First-principles data

Compound & Case & Functional & Remark & Stable charge with the Fermi level at the VBM of amorphous ZrO2 [e] & Stable charge with the Fermi level at the CBM of amorphous ZrO2 [e] \\
\hline
V_O defect in the interface region of a-ZrO₂ on a-Al₂O₃ & d = 4.1 Å from interface 2 into a-ZrO₂, local coordination 3 × Zr & HISS & one site in one model; shallow levels aren't counted; a lower structure may be missing & 2 & 0.00 \\